DFT results

| Compound | Space group | System | Method | Remark | Result |
|---|---|---|---|---|---|
| huntite-type YbAl3B4O12 | - | neutral boron monovacancy (V_B) (site 1 of 2), 40 atoms/cell | HSE | 4f levels left out; 4f moments left out | theoretical largest eigenvalue gap in the neighborhood of the Fermi level 4.496 eV; theoretical energy gap between occupied and unoccupied states 1.503 eV; M_tot per cell 3 Bohr magnetons; maximum site-projected spin moment 0.813 Bohr magnetons |
| Ta4GeSi | P4/mcc | (101) surface, 7.9 Å film | rev-vdW-DF2 | doubtful: it includes the strain energy of another functional's geometry | E_surf 2.56 J/m2 |
| Ti2CoIn | C2/m, No. 12 | - | HSE | - | density of states N(E) averaged over approximately E_F ± 0.2 eV 0.574 states/eV per atom |
| CsMnVCl6 | P312, No. 149 | neutral hydrogen interstitial (H_i), 27 atoms/cell | r²SCAN | - | greatest distance moved by any host atom 0.675 Å |
| Ru5AuGa6 | Immm, No. 71 | neutral ruthenium monovacancy (V_Ru) (site 1 of 3), 24 atoms/cell | r²SCAN | - | average outward relaxation of the first-neighbor shell around the defect -0.038 Å; greatest distance moved by any host atom 0.088 Å |
| Zr2ZnPd8Ag | I4mm | far pair | MACE-MPA-0 (machine-learned potential) | doubtful: the result may have an error that comes from the set-up or the analysis | defect pairing energy (negative when pairing is favourable) -0.951 eV |
| ordered WGe0.5Si1.5 | Immm, No. 71 | - | LDA | - | density of states N(E) averaged over approximately E_F ± 0.4 eV 0.164 states/eV per atom |
| Au4Cu2Zn3 | C2/m | - | HISS | - | theoretical VBM–CBM gap 0.00 eV |
| Cd4Sn5GeO16 | P-1 | neutral O vacancy (site 5 of 8), 26-atom cell, from the pure elements | GGA-PBEsol | - | E_form 2.72 eV |
| Hf3ZrS7Se | P3m1, No. 156 | antimony incorporated on the hafnium sublattice (Sb_Hf) (site 2 of 3), 1 in every 12 substituted | HSE06+D3(BJ) | - | theoretical largest eigenvalue gap in the neighborhood of the Fermi level 0.272 eV; theoretical energy gap between occupied and unoccupied states 0.000 eV |
| In2GaSb3 | C2/m, No. 12 | - | PET-OMAD-S (machine-learned potential) | - | volume 25.9 Å³/atom |
| Zr2Si | I4/mcm | Na substituting for Si, 25% Na | LAK | - | density of states N(E) averaged over approximately E_F ± 0.4 eV 0.614 states/eV per atom |
| Sc2NiIn2Sn4 (1 0 0) surface | Cmmm, No. 65 | 4.2 Å thick film | r²SCAN | - | E_surf 0.89 J/m2 |
| Be7FeCu8 | Cmmm, No. 65 | intermediate pair | LDA | doubtful: it includes the strain energy of another functional's geometry | defect pairing energy (negative when pairing is favourable) 0.037 eV |
| Ti2W (0 1 0) surface | P21/m, No. 11 | 6.7 Å thick film | r²SCAN | - | work function 4.56 eV |
| GaAl2In3P3Sb3 | Pmm2, No. 25 | - | r²SCAN | - | electron effective mass 0.09 m0 |
| CuInSi2O6 | R3, No. 146 | boron incorporated on the silicon sublattice (B_Si) (site 1 of 2), 1 in every 8 substituted | revTPSS | - | theoretical largest eigenvalue gap in the neighborhood of the Fermi level 0.966 eV; theoretical energy gap between occupied and unoccupied states 0.000 eV |
| Fe2Al3Si | Fd-3m, No. 227 | - | LDA | - | density of states N(E) averaged over approximately E_F ± 0.4 eV 0.590 states/eV per atom |
| Sr2SnO4 | P42/ncm | Lu substituting for Sn, 1 in 4 | r²SCAN | - | unit-cell parameter a 5.852 Å; cell length c 12.50 Å; average bond length at the dopant site (6 nearest neighbors) 2.144 Å; change in average atomic volume 2.154 % |
| L12 Fe3Ge | - | nickel incorporated on the iron sublattice (Ni_Fe), 1 in every 24 substituted | r²SCAN+rVV10 | - | density of states N(E) averaged over approximately E_F ± 0.4 eV 0.484 states/eV per atom; spin polarization P close to the Fermi level -10.39 %; M_tot per cell 60.51 Bohr magnetons; maximum site-projected spin moment 2.767 Bohr magnetons |
| MgBi2Te4 | - | tin incorporated on the bismuth sublattice (Sn_Bi) in a sheet, 1 in every 8 substituted | r²SCAN+rVV10 | doubtful: it includes the strain energy of another functional's geometry | ΔE_sub 0.33 eV |
| Nb2RuSi2 | P4/mbm, No. 127 | - | PET-MAD-S 1.6 (machine-learned potential) | - | C44 102.7 GPa; Voigt-Reuss-Hill Poisson ratio ν_VRH 0.255; longitudinal acoustic velocity (polycrystalline average) 6.741 km s⁻¹; speed of sound (shear waves, polycrystal) 3.864 km s⁻¹; Θ_D (elastic) 518.8 K |
| Hf2Co2In (1 0 0) surface | P4/mbm, No. 127 | 10.6 Å thick film | PET-OMat-S (machine-learned potential) | - | E_surf 1.63 J/m2 |
| K2NiF4-type Ca2GeO4 | - | - | r²SCAN | - | theoretical VBM–CBM gap 3.92 eV |
| Ag3Cu2Al3 (11-20) surface | R3m, No. 160 | 7.1 Å thick film | GGA-PBEsol | doubtful | density of states N(E) averaged over approximately E_F ± 0.2 eV 0.338 states/eV per atom |
| Ca5RhPd4 | P4/mmm, No. 123 | - | r²SCAN | - | density of states N(E) averaged over approximately E_F ± 0.2 eV 0.361 states/eV per atom |
| Sr5Sn3 | Fmmm, No. 69 | neutral tin interstitial (Sn_i), 32-site supercell, μ_Sn at the Sn-rich limit | GGA-PBEsol | - | E_form 0.38 eV |
| SrOs2O6 (11-20) surface | P-31m, No. 162 | 10.6 Å thick film | HSE | doubtful: the cells may differ in a second way, such as a distortion that only some of them made, so their differences needn't come from the stated change | theoretical direct gap E_g,dir 0.369 eV |
| In2S (10-10) surface | P31m, No. 157 | 22.8 Å thick film | BEEF-vdW | doubtful: the gap is so narrow that the bands may be crossed or inverted | theoretical direct gap E_g,dir 0.137 eV |
| WMoS3Se | Pmn21, No. 31 | - | r²SCAN+D3(BJ) | - | volume 18.6 Å³/atom |
| Nb2MoGa2 (1 0 1) surface | P4/mbm, No. 127 | 9.3 Å thick film | PET-MAD-S 1.6 (machine-learned potential) | - | E_surf 2.53 J/m2 |
| ordered GeS0.25Se0.75 | Pc, No. 7 | neutral selenium-on-sulfur antisite (Se_S), 32-site supercell, all Δμ = 0 relative to the elemental phases | r²SCAN | doubtful: it includes the strain energy of another functional's geometry | E_form 0.13 eV |